InGaAlN3 (Cm)
functional: PBE
unit cell dimension a: 17.14 Å
b-axis lattice constant: 3.291 Å
c-axis lattice parameter: 5.747 Å